formula  space group  system  functional  result
Heusler UAu2In  -  (110)-oriented surface, terminated by UAu2In over UAu2In  r²SCAN  outward relaxation of surface Au atoms relative to the slab center 0.04 angstrom; outward relaxation of surface In atoms relative to the slab center 0.00 angstrom; outward relaxation of surface U atoms relative to the slab center -0.02 angstrom
stannite CuZn2InS4  I-42m  (101) surface, ending in half a plane of Cu over S  r²SCAN  outward relaxation of surface Cu atoms relative to the slab center -0.86 angstrom
LaCuO3  R-3c, rhombohedral  (10-11)-oriented surface, terminated by a half layer of LaO over O  r²SCAN  outward relaxation of surface La atoms relative to the slab center -0.12 angstrom; outward relaxation of surface O atoms relative to the slab center -0.18 angstrom
Sb4S3  R-3m, rhombohedral  (0001)-oriented surface, terminated by S over Sb  r²SCAN+rVV10  outward relaxation of surface S atoms relative to the slab center 0.00 angstrom
VAu4  I4/m, tetragonal  (101)-oriented surface, terminated by Au over Au and V  r²SCAN  outward relaxation of surface Au atoms relative to the slab center -0.07 angstrom
YV2Al20  Fd-3m, cubic  (110)-oriented surface, terminated by a half layer of VAl over 2 Al  r²SCAN  outward relaxation of surface V atoms relative to the slab center -0.14 angstrom; outward relaxation of surface Al atoms relative to the slab center -0.31 angstrom
CrSb2  Pnnm  (010) surface, ending in Sb over Cr  r²SCAN  outward relaxation of surface Sb atoms relative to the slab center 0.22 angstrom
V12O29  C2/m, monoclinic  (100)-oriented surface, terminated by a half layer of O over O and O  r²SCAN  outward relaxation of surface O atoms relative to the slab center 0.13 angstrom
Rb2CuBr2Cl2  Cmce  (110) surface, ending in half a plane of Cl over half a plane of Br, half a plane of Rb, half a plane of Cu, half a plane of Rb, half a plane of Br, half a plane of Cl and Cl  r²SCAN+rVV10  outward relaxation of surface Cl atoms relative to the slab center -0.07 angstrom
LaMgCuP2  P3m1, trigonal  (11-20)-oriented surface, terminated by LaMgCuP2 over LaMgCuP2  r²SCAN  outward relaxation of surface La atoms relative to the slab center -0.05 angstrom; outward relaxation of surface Mg atoms relative to the slab center -0.15 angstrom; outward relaxation of surface Cu atoms relative to the slab center -0.53 angstrom; outward relaxation of surface P atoms relative to the slab center -0.02 angstrom
SrMgN  Cmcm  (010) surface, ending in Sr over N  r²SCAN+rVV10  outward relaxation of surface Sr atoms relative to the slab center -0.04 angstrom
AgTe2Se4  P-1, triclinic  (010)-oriented surface, terminated by a half layer of Ag over Se  r²SCAN+rVV10  outward relaxation of surface Ag atoms relative to the slab center -0.99 angstrom